DFT results

At the r2SCAN+rVV10 level, orthorhombic Tl2AgBr3Cl in Amm2, #38 shows an average Bader volume of Tl of 30.3 Å^3, an average Bader volume of Ag of 22.7 Å^3, an average Bader volume of Br of 35.1 Å^3 and an average Bader volume of Cl of 29.7 Å^3.

At the r²SCAN level, Bi5CuS8 in C2 shows an average Bader volume of Bi of 23.2 Å^3, an average Bader volume of Cu of 13.7 Å^3 and an average Bader volume of S of 27.1 Å^3.

At the r²SCAN level, rhombohedral Sr2CaCu9 intermetallic in R-3m, #166 shows an average Bader volume of Sr of 17.9 Å^3, an average Bader volume of Ca of 13.6 Å^3 and an average Bader volume of Cu of 16.9 Å^3.

At the r²SCAN level, orthorhombic Mg3Au3Zn2 intermetallic in Immm, #71 shows an average Bader volume of Mg of 5.8 Å^3, an average Bader volume of Au of 28.6 Å^3 and an average Bader volume of Zn of 15.8 Å^3.

According to r²SCAN, tetragonal HfPt6Al intermetallic in P4/mmm, #123 has an average Bader volume of Hf of 11.2 Å^3, an average Bader volume of Pt of 17.8 Å^3 and an average Bader volume of Al of 5.6 Å^3.

According to r²SCAN, monoclinic Ta2Mn4Al3C3 (tantalum manganese aluminum carbide) in C2/c, #15 has an average Bader volume of Ta of 14.5 Å^3, an average Bader volume of Mn of 12.3 Å^3, an average Bader volume of Al of 11.7 Å^3 and an average Bader volume of C of 9.8 Å^3.

At the r²SCAN level, cubic Hf6In2S (hafnium indium sulfide) in Fm-3m, #225 shows an average Bader volume of Hf of 19.4 Å^3, an average Bader volume of In of 28.2 Å^3 and an average Bader volume of S of 20.5 Å^3.

At the r²SCAN level, Y4Mg2C in Cmmm shows an average Bader volume of Y of 21.6 Å^3, an average Bader volume of Mg of 36.6 Å^3 and an average Bader volume of C of 21.1 Å^3.

According to r²SCAN, orthorhombic CsCaPdF6 (cesium calcium palladium fluoride) in Imma, #74 has an average Bader volume of Cs of 36.3 Å^3, an average Bader volume of Ca of 12.1 Å^3, an average Bader volume of Pd of 12.8 Å^3 and an average Bader volume of F of 15.5 Å^3.

At the r²SCAN level, cubic NiInGa intermetallic in F-43m, #216 shows an average Bader volume of Ni of 15.3 Å^3, an average Bader volume of In of 19.3 Å^3 and an average Bader volume of Ga of 17.1 Å^3.

At the r²SCAN level, cubic RhIrIn2 intermetallic in Fm-3m, #225 shows an average Bader volume of Rh of 17.4 Å^3, an average Bader volume of Ir of 20.6 Å^3 and an average Bader volume of In of 14.2 Å^3.

According to r²SCAN, CaRh6Si4 in P-6m2 has an average Bader volume of Ca of 12.2 Å^3, an average Bader volume of Rh of 16.9 Å^3 and an average Bader volume of Si of 11.1 Å^3.